First-principles data

Q: What does DFT-r2SCAN give for Li2Pd5Sn in I4/mmm?
A: The V<sub>zz</sub> at the Li nucleus is -0.04 ×10²¹ V/m², the V<sub>zz</sub> at the Sn nucleus is 2.91 ×10²¹ V/m² and the (V<sub>xx</sub> − V<sub>yy</sub>)/V<sub>zz</sub> at the Sn site is 0.00.

Task: estimate the r2SCAN+rVV10 result for Rb<sub>2</sub>U<sub>2</sub>VSe<sub>6</sub> in C2/m.
Answer: V<sub>zz</sub> at the Rb nucleus -5.47 ×10²¹ V/m², (V<sub>xx</sub> − V<sub>yy</sub>)/V<sub>zz</sub> at the Rb site 0.10, magnitude of the Rb quadrupole coupling constant 17.7 MHz, highest zero-field quadrupole resonance frequency of the Rb nuclei 8.84 MHz, V<sub>zz</sub> at the V nucleus -2.09 ×10²¹ V/m² and (V<sub>xx</sub> − V<sub>yy</sub>)/V<sub>zz</sub> at the V site 0.26

Task: estimate the r2SCAN+rVV10 result for PaP<sub>2</sub>O<sub>6</sub>F<sub>2</sub> in P-3m1.
Answer: V<sub>zz</sub> at the F nucleus 17.3 ×10²¹ V/m² and (V<sub>xx</sub> − V<sub>yy</sub>)/V<sub>zz</sub> at the F site 0.00

Task: estimate the r2SCAN+rVV10 result for K3Y2SbTe6 in C2/m.
Answer: V<sub>zz</sub> at the Y nucleus 0.80 ×10²¹ V/m², (V<sub>xx</sub> − V<sub>yy</sub>)/V<sub>zz</sub> at the Y site 0.02, V<sub>zz</sub> at the Sb nucleus -3.10 ×10²¹ V/m², (V<sub>xx</sub> − V<sub>yy</sub>)/V<sub>zz</sub> at the Sb site 0.01, magnitude of the Sb quadrupole coupling constant 40.7 MHz and highest zero-field quadrupole resonance frequency of the Sb nuclei 12.2 MHz

Task: estimate the DFT-r2SCAN result for K<sub>3</sub>Mg<sub>2</sub>SbO<sub>6</sub> in C2/m.
Answer: V<sub>zz</sub> at the Mg nucleus 1.04 ×10²¹ V/m², (V<sub>xx</sub> − V<sub>yy</sub>)/V<sub>zz</sub> at the Mg site 0.14, magnitude of the Mg quadrupole coupling constant 5.00 MHz, highest zero-field quadrupole resonance frequency of the Mg nuclei 1.49 MHz, V<sub>zz</sub> at the Sb nucleus 3.71 ×10²¹ V/m² and (V<sub>xx</sub> − V<sub>yy</sub>)/V<sub>zz</sub> at the Sb site 0.05

Q: What does r2SCAN+rVV10 give for CsCe<sub>2</sub>CuSeS<sub>3</sub> in Cmcm?
A: The V<sub>zz</sub> at the Cs nucleus is 4.81 ×10²¹ V/m², the (V<sub>xx</sub> − V<sub>yy</sub>)/V<sub>zz</sub> at the Cs site is 0.77, the magnitude of the Cs quadrupole coupling constant is 0.399 MHz, the highest zero-field quadrupole resonance frequency of the Cs nuclei is 0.080 MHz, the V<sub>zz</sub> at the Cu nucleus is -1.95 ×10²¹ V/m² and the (V<sub>xx</sub> − V<sub>yy</sub>)/V<sub>zz</sub> at the Cu site is 0.03.

Q: What does DFT-r2SCAN give for Ti<sub>4</sub>RhIn<sub>3</sub> in P4/mmm?
A: The V<sub>zz</sub> at the Rh nucleus is 1.00 ×10²¹ V/m² and the (V<sub>xx</sub> − V<sub>yy</sub>)/V<sub>zz</sub> at the Rh site is 0.00.

Task: estimate the r2SCAN+rVV10 result for Cs3Ba2NpSe6 in C2/m.
Answer: V<sub>zz</sub> at the Ba nucleus 5.96 ×10²¹ V/m², (V<sub>xx</sub> − V<sub>yy</sub>)/V<sub>zz</sub> at the Ba site 0.20, magnitude of the Ba quadrupole coupling constant 34.0 MHz and highest zero-field quadrupole resonance frequency of the Ba nuclei 17.1 MHz

Task: estimate the r2SCAN+rVV10 result for C<sub>7</sub>H<sub>6</sub>ClNO<sub>4</sub>S in P-1.
Answer: V<sub>zz</sub> at the N nucleus -1.98 ×10²¹ V/m², (V<sub>xx</sub> − V<sub>yy</sub>)/V<sub>zz</sub> at the N site 0.23, magnitude of the N quadrupole coupling constant 0.979 MHz, highest zero-field quadrupole resonance frequency of the N nuclei 0.790 MHz, V<sub>zz</sub> at the S nucleus -1.74 ×10²¹ V/m² and (V<sub>xx</sub> − V<sub>yy</sub>)/V<sub>zz</sub> at the S site 0.38

Task: estimate the DFT-r2SCAN result for Ba2AlGe in P21/m.
Answer: V<sub>zz</sub> at the Al nucleus -1.31 ×10²¹ V/m², (V<sub>xx</sub> − V<sub>yy</sub>)/V<sub>zz</sub> at the Al site 0.97, magnitude of the Al quadrupole coupling constant 4.64 MHz, highest zero-field quadrupole resonance frequency of the Al nuclei 1.23 MHz, V<sub>zz</sub> at the Ge nucleus -2.44 ×10²¹ V/m² and (V<sub>xx</sub> − V<sub>yy</sub>)/V<sub>zz</sub> at the Ge site 0.69

Task: estimate the DFT-r2SCAN result for AcScGeO5 in C2/c.
Answer: V<sub>zz</sub> at the Sc nucleus -10.3 ×10²¹ V/m², (V<sub>xx</sub> − V<sub>yy</sub>)/V<sub>zz</sub> at the Sc site 0.12, magnitude of the Sc quadrupole coupling constant 54.8 MHz, highest zero-field quadrupole resonance frequency of the Sc nuclei 11.7 MHz, V<sub>zz</sub> at the Ac nucleus 50.8 ×10²¹ V/m² and (V<sub>xx</sub> − V<sub>yy</sub>)/V<sub>zz</sub> at the Ac site 0.44

Task: estimate the DFT-r2SCAN result for Y<sub>5</sub>CuSe<sub>4</sub> in C2/m.
Answer: V<sub>zz</sub> at the Cu nucleus 2.78 ×10²¹ V/m², (V<sub>xx</sub> − V<sub>yy</sub>)/V<sub>zz</sub> at the Cu site 0.72, magnitude of the Cu quadrupole coupling constant 14.8 MHz and highest zero-field quadrupole resonance frequency of the Cu nuclei 8.02 MHz